[DFT (PBEsol)] VSe2, 2D sheet, -1% uniaxial strain along the shortest lattice vector (remark: not the ground state): work function φ = 5.03 eV
[r2SCAN meta-GGA] MoTaSe3Te, 2D sheet, isotropic in-plane strain of +2% (remark: doubtful): work function φ = 5.59 eV
[RPBE] Mo2Se2TeS, 2D sheet, isotropic in-plane strain of +0.75%: work function φ = 4.87 eV
[DFT (PBE)] ReSSe, 2D sheet (remark: doubtful): work function φ = 4.27 eV
[DFT (PBEsol)] ReMoS4, 2D sheet, isotropic in-plane strain of +0.75%: work function φ = 4.52 eV
[DFT (PBEsol)] Ge2Bi2Te, 2D sheet: work function φ = 4.15 eV
[DFT (PBE)] CoTe2, sheet: work function φ = 4.92 eV
[DFT (PBE)] SnVS2Se2, 2D sheet, uniaxial ΔL/L0 = -1.5% along the in-plane direction orthogonal to a shortest lattice vector: work function φ = 5.65 eV
[DFT (PBEsol)] MnPTe3, 2D sheet, isotropic in-plane strain of +3%: work function φ = 4.51 eV
[DFT-LDA] TiPS4, 2D sheet: work function φ = 5.06 eV
[DFT (PBEsol)] SnTiTe4, 2D sheet: work function φ = 5.09 eV
[DFT (PBEsol)] In2Te2S, 2D sheet: work function φ = 5.28 eV